Simulation summary

Formula & Space group & Case & Method & Remark & ⁹¹Zr Fermi contact term A_iso [MHz] \\
\hline
monoclinic zirconium(IV) oxide & - & vacancy-titanium pair (V_O–Ti_Zr), charge 0, spin 1, on the O site with 3 Zr at a mean 2.09 Å, about C1 symmetry, nucleus: Zr with 6 O at 2.03 to 2.26 Å, 3.39 Å from the atom with the most spin & DFT-HSE06 & hardly checked against measurements for such a metal; the isotropic part is numerically unsure by about 3 MHz; the isotropic part lacks core polarization & -9.93 \\
HfZrO4 & Pc & Ga on Hf's site next to a vacancy of O, polar orthorhombic phase, Hf and Zr in alternate (001) planes, charge 0, spin 1/2, on the O site with 2 Hf and 1 Zr at a mean 2.11 Å, about C1 symmetry, nucleus: Zr with 6 O at 2.01 to 2.19 Å, 3.98 Å from the atom with the most spin & r2SCAN on HSE06 geometries & this charge is never the stable one; the isotropic part is numerically unsure by about 3 MHz; the isotropic part lacks core polarization; in a test radical the isotropic part was over 25% off the all-electron value & -15.5 \\